A C atom (in C4H10Al; bonded to 2 H, C and Al; C-C 1.53 Å, C-Al 1.98 Å) of reacted AlEt3 (split into C4H10Al (on Co) and C2H5 (on Co)) on bare Co(0001) slab (θ = 1.19 nm⁻²) was studied in RPBE ΔSCF on r2SCAN+rVV10 geometries (remark: not checked against measurements; other products may be lower; the hole is probably overscreened in this small cell), where its core-level C 1s binding-energy shift (relative to C bonded to 2 H, C and Al in gaseous AlEt3, after adding the adsorbate-free surface's work function) equals -0.98 eV. Within r²SCAN, YNi2Al3 (P6/mmm) is found to have a unit-cell edge length a of 8.978 Å and a length of lattice vector c of 4.045 Å. Experimentally, it has a = 9.02, c = 4.07 Å (HoNi2.6Ga2.4 type).